r2SCAN+U+rVV10 predicts that Ni5HgBr12 in C2/m has an other spins edge below the valence band top of 0.07 eV and an other spins edge above the conduction band bottom of 0.12 eV.
r2SCAN+U gives rhombohedral GdCr3B4O12 an other spins edge below the valence band top of 0.93 eV and an other spins edge above the conduction band bottom of 0.22 eV.
r2SCAN+U+rVV10 gives WTlCsBr6 in P-31c an other spins edge below the valence band top of 0.70 eV and an other spins edge above the conduction band bottom of 1.11 eV.
r2SCAN predicts that EuHfB2O6 in R-3 has an other spins edge below the valence band top of 4.63 eV and an other spins edge above the conduction band bottom of 0.05 eV.
r2SCAN gives PuY2Li3S6 in C2/m an other spins edge below the valence band top of 1.35 eV and an other spins edge above the conduction band bottom of 0.41 eV.
r2SCAN+U gives CeNa2KI6 in R3 an other spins edge below the valence band top of 0.57 eV and an other spins edge above the conduction band bottom of 0.89 eV.
r2SCAN+U predicts that KVCO7P in P2_1 has an other spins edge below the valence band top of 0.74 eV and an other spins edge above the conduction band bottom of 0.82 eV.
r2SCAN gives KCu3O2(AsO4)2 in C2/m an other spins edge below the valence band top of 0.17 eV and an other spins edge above the conduction band bottom of 0.11 eV.